DFT results

amorphous Ga-Zn-O with Ga:Zn = 1:2, Zn atom (bonded to 4 O; 3.38 Å from the defect) at an O vacancy holding two H (charge +2; as one H on metal and a hydroxyl; the missing O was bonded to 1 Ga and 3 Zn; nearest metals Ga at 1.7 Å, Zn at 2.3 Å, Zn at 2.8 Å, Zn at 3.0 Å and Zn at 3.4 Å) by HSE06 on r2SCAN geometries (remark: such values missed their lab check; a learned potential made the glass) -> quadrupole coupling C_Q of ⁶⁷Zn -14.7 MHz